DFT results

crystal & symmetry & method & shear modulus [GPa] & Young's modulus [GPa] & Poisson ratio & density [g/cm³] & hydrostatic bulk modulus [GPa] & universal anisotropy index \\
\hline
Z-phase CrNNb & - & r2SCAN & 163 & 395 & 0.21 & 7.78 & 226 & 0.39 \\
SrPdPt2 & R-3m & r2SCAN & 56.4 & 149 & 0.32 & 12.6 & 137 & 0.14 \\
BaCu2 & I41/amd & r2SCAN & 19.4 & 50.6 & 0.30 & 6.00 & 43.0 & 0.02 \\
LaSe$_3$Zr & Cmcm, no. 63 & r2SCAN+rVV10 & 38.2 & 99.0 & 0.29 & 6.22 & 79.3 & 0.74 \\
B$_2$VW & Pmc2$_1$, no. 26 & r2SCAN & 223 & 546 & 0.22 & 11 & 327 & 0.13 \\
Ca$_2$In$_5$Mg & I4/mmm, no. 139 & r2SCAN & 30.7 & 74.4 & 0.21 & 5.57 & 43.0 & 0.08 \\
CaCoN & P4/mmm & r2SCAN & 61.0 & 153 & 0.25 & 4.16 & 93.7 & 2.8 \\
CoPdPt & Cmcm, no. 63 & r2SCAN & 78.1 & 209 & 0.34 & 14.4 & 213 & 0.83 \\